Computed values

formula, system, functional, remark, E_TS relative to neutral DB + HCl(g) [eV]
"dangling bond on a Ge atom back-bonded to two Ge and one Si, near the interface between SiO2 and unstrained Si0.25Ge0.75(001)", "0.5 Å into the Si0.25Ge0.75 from interface 2, total charge 0, reaction: Ge• + HCl → Ge-Cl + H", HISS, "one path at one site in one model; the released atom ends up bonded, not free; an end point may not be fully relaxed; more than one step, with one saddle converged; not checked against measurements", 1.21